Task: estimate the DD-PBE0 on HSE06 geometries result for a N-for-O substitution next to a N-for-O substitution in A-La₂O₃ (charge -1, spin 1/2, on the O site with 6 La at a mean 2.73 Å and the O site with 4 La at a mean 2.39 Å, about Cs symmetry, nucleus: La with 6 O at 2.37 to 2.80 Å and 1 N at 2.74 Å, 2.74 Å from the atom with the most spin) (remark: this charge is never the stable one).
Answer: local spin population from Voronoi analysis -0.005 electrons

Q: What does RPBE on rescaled r²SCAN geometries give for a free-standing 0.66 nm thick (112) film of NbP (space group I41md) (6 atomic layers, unlike faces with the top one Nb-terminated, with 3.4 F atoms/nm² adsorbed in an ordered layer on the top face) (remark: not checked against measurements)?
A: The E_ads per F atom (vs. ½ F₂, negative = exothermic, ZPE excluded) is -4.45 eV.

Task: estimate the ωB97M-V/SMD//B3LYP-D4 result for the aqueous cleavage of the Si-Br bond of Si(SiH3)3-Br (a cluster model of silicon after a halogen's etch) by OH⁻ (4 further explicit waters, etchant at 1 mol/L, direct path with no adduct) (remark: this method missed its lab check; no saddle was found, so a constrained structure stands in for it).
Answer: electronic energy of the transition state relative to the separated reactants, Si-O forms, Si-Br breaks and H transfer -27.0 kJ mol⁻¹

Q: What does ωB97M-V//ωB97X-D3(BJ) give for an intermediate in the gas-phase ligand-exchange reaction RhF₆ + Al(C₂H₅)₃ → Rh(C₂H₅)F₅ + Al(C₂H₅)₂F (quartet, whose only reacting bonds are the old Rh-F and the new Al-F, off the path) (remark: not checked against measurements)?
A: The H − H(separated reactants) at 298 K is -617.0 kJ mol⁻¹.

Task: estimate the PBE0-D3(BJ)/SMD//B3LYP-D4 result for the reaction of the F⁻ ion with SiH(SiH₃)₂-H (a cluster model of Si) in water that breaks the Si-H bond (6 further explicit waters, etchant at 1 mol/L, associative path) (remark: this method missed its lab check; the change with temperature is unreliable).
Answer: log10 of the per-bond transition state theory rate in s⁻¹ at 80 °C in 1 M etchant -4.0

Task: estimate the r²SCAN ΔSCF on r²SCAN+rVV10 geometries result for a Mo atom (bonded to 6 C) of intact adsorbed Mo(CO)6 on hydroxylated wurtzite ZnO(0001) (5.6 bridging OH/nm²) (coverage 0.92 per nm²) (remark: its lab check passed, but had no case like this; the slab has an unscreened polarization field; the slab's own field lowers the top's lines by roughly 0.2 eV against the substrate's; its calibration, in a metal, may not carry over; a bond of the surface opens; less sure for a transition metal in a compound).
Answer: Mo 3d5/2 BE (vs. E_vac of the adsorbate-free surface, one-point calibration to experiment) 231.05 eV

Task: estimate the DFT (PBEsol) result for the band of the Hf-N stretch of N bonded to two C and Hf (mixed with the rock of CH3 bonded to N; symmetric N-C stretch of CH3 bonded to N; one mode per cell) at the reacting site after the step O-H* + HfCp(NMe2)3 → O-Hf(NMe2)3* + CpH on hydroxylated (101) face of α-cristobalite SiO₂ with 4.9 OH nm⁻² present as single silanols (1.6 nm² cell) (remark: not checked against measurements; the product may have lower forms; rough, from few k-points).
Answer: infrared intensity per cell, sum of the two in-plane polarizations 17 km/mol

Task: estimate the r²SCAN+rVV10 result for the reaction P-O + CH3OH → P-OCH3 + H-O of one molecule with one P-O bond in borophosphosilicate glass with three B and two P to 14 Si (modelled as Si28B6P4O75) (at one 1.56 Å bond picked for a low transition state, with the attacked P bonded to 4 O, and the leaving O to 1 P and 1 Si at an angle of 147° to the bond, in the product) (remark: the glass is a bond-switching model).
Answer: P–O distance for the scissile bond (attacked to departing atom) 3.20 Å, P···O separation of the attacked centre and the guest molecule's O 1.55 Å, O(molecule)–H(transferred) distance 3.82 Å and O···H distance (leaving atom to transferred atom) 0.99 Å

Q: What does RPBE ΔSCF on r²SCAN+rVV10 geometries give for a Si atom (bonded to O and 3 C) of intact adsorbed SiMe3(OMe) on pristine (001) facet of C54-type TiSi₂ (coverage 0.64 per nm²) (remark: its lab check passed, but had no case like this; the thin slab distorts; the surface is metastable, as it has a lower form; at best metastable, as a reacted form is lower; a bond of the surface opens; the hole is probably overscreened in this small cell)?
A: The Si 2p3/2 core-level binding energy (CLBE, Fermi-level reference, aligned to one measured peak) is 102.23 eV and the Si 2p3/2 relative binding energy (substrate line set to zero) is 3.15 eV.

Task: estimate the r²SCAN+rVV10//rev-vdW-DF2 result for the reaction cod* + O* → cyclo[CCH2CH2CHCHCH2CH2CH]* + OH* on Ir(100) (cod: 1,5-cyclooctadiene) (remark: not checked against measurements).
Answer: surface reaction energy ΔE, each adsorbate in its own cell -0.45 eV

Q: What does LAK on r²SCAN geometries give for AlN (P63mc) with Tl on 2.78% of the Al sites (1.3×10²¹ cm⁻³) (periodic array of neutral dopants, at the undoped r2SCAN lattice, no spin-orbit coupling) (remark: not checked against measurements)?
A: The calculated in-gap impurity band centroid above the valence band edge is 4.70 eV, the calculated low-energy edge of the impurity band in the forbidden gap, measured from the VB top is 4.40 eV, the calculated energy above the VBM of the top of the impurity band in the bandgap is 4.82 eV, the filling fraction of the dopant-induced band in the gap is 0.0 %, the Tl character of the in-gap impurity band is 40 % and the degree of localisation of the in-gap impurity band on the atoms neighbouring Tl is 44 %.

Q: What does r²SCAN+rVV10//rev-vdW-DF2 give for the elementary step Si₂H₆* → SiH₃SiH₂* + H* on NiSi(111) (Ni/Si termination, CH₂CHCH₂ precoverage 1.7 nm⁻²) (1.16 nm² cell) (remark: the same calculation in rev-vdW-DF2 missed its lab check on clean surfaces' barriers; it binds differently on the clean surface; the clean surface's value is doubtful; the top lies below the separated reactants or products)?
A: The transition-state energy relative to that on the clean surface, both referenced to the gas phase is 0.14 eV.

Q: What does r²SCAN-D4//rev-vdW-DF2 give for the sublimation Zn4(C5H9O2)4(Et)4(s) → Zn4(C5H9O2)4(Et)4(g) (C5H9O2 has SMILES [O-]CC1CCCO1) (molecular crystal, space group I41/a, 2 formula units per primitive cell) (remark: the same calculation in rev-vdW-DF2 missed its lab check on differences between like compounds)?
A: The energy of sublimation in the static-lattice approximation is 166.9 kJ mol⁻¹, the Δ_subH at 298 K is 165.6 kJ mol⁻¹ and the D4 dispersion contribution to the static sublimation energy is 119.8 kJ mol⁻¹.

Q: What does HSE06-D3(BJ)//r²SCAN+rVV10 give for the reaction Ti* + 4 F* + 2 Ga(NMe2)3(g) → Ti vacancy + TiF2(NMe2)2(g) + 2 GaF(NMe2)2(g) at a top Ti atom (originally bonded to 4 O and 2 F) on anatase TiO₂(101) after fluorination to 10.3 F nm⁻² (1.16 nm² cell) (remark: r2SCAN+rVV10 missed its lab check on which materials etch)?
A: The energy change of the overall reaction per etched atom is 3.91 eV.

Q: What does r²SCAN+rVV10 give for Pt (isolated adatom) on HfO₂ (monoclinic, bare (-111) face) (remark: this method missed its lab check on barriers; the adatom is metastable, as it's lower once it enters or rearranges the surface)?
A: The Ed (hopping, easiest direction) is 0.899 eV.

Task: estimate the LAK with a full core hole on r²SCAN geometries result for an O atom (neighbours Zn at 1.88 Å (which has 3 O), Zn at 1.99 Å (4 O), In at 2.25 Å (6 O), In at 2.53 Å (5 O); 2.4 Å from the defect) at an O vacancy (charge +2; the missing O was bonded to 1 Ga and 3 Zn; nearest metals Zn at 2.1 Å, Zn at 2.3 Å, Ga at 2.9 Å, Zn at 2.9 Å and Zn at 3.4 Å) in amorphous In-Ga-Zn oxide (In:Ga:Zn = 1:1:2) (1 eV broadening, energy scale calibrated to ZnO's measured peak) (remark: such values missed their lab check; a learned potential made the glass).
Answer: X-ray absorption onset E_onset at the O K edge (0.25 Mb criterion) 531.57 eV, center of gravity of the O K-edge absorption from 528 to 548 eV 538.01 eV, photon energy of the 1st of 3 absorption maxima at the oxygen K edge 533.1 eV, energy of the 2nd of 3 maxima in the oxygen K-edge X-ray absorption spectrum 537.3 eV and E_peak (O K-edge absorption, peak 3 of 3) 542.2 eV